Computed values

Nb2WAl (P4/mmm) by SCAN → D(E) averaged from about 0.2 eV below to about 0.2 eV above E_F 0.682 states/eV per atom, ⟨v_F⟩ 3.376 10⁵ m/s
BaPd2S4 (P21/m) by r²SCAN → shortest Pd–neighbor distance in the first coordination shell 2.330 Å, longest Pd–X distance (X = first-shell neighbor) 2.347 Å